Computed values

At the GGA-PBEsol level, Lu2ScInGaN5 in Imm2 shows a mean electron effective mass of 0.65 electron masses.
At the r²SCAN level, BiIrTe in Pca21 (remark: doubtful: two programs disagree under PBEsol) shows a mean electron effective mass of 1.96 electron masses.
At the EV93 level, GaIn3TeSe3 in Pm (remark: doubtful) shows a mean electron effective mass of 0.30 electron masses.
According to vdW-DF2, PtK2F6 in Fm-3m has a mean electron effective mass of 1.92 electron masses.
According to mBEEF, BiZnCaBaAs in Cmc21 (remark: doubtful: the gap is so narrow that the bands may be inverted) has a mean electron effective mass of 0.11 electron masses.
At the EV93 level, YLiO2 in R-3m shows a mean electron effective mass of 0.56 electron masses.
According to r²SCAN, ordered Cs1.5Rb0.5Te in P-4m2 has a mean electron effective mass of 0.33 electron masses.
According to r²SCAN, SrBa5S2Se4 in C2/m (remark: doubtful) has a mean electron effective mass of 0.43 electron masses.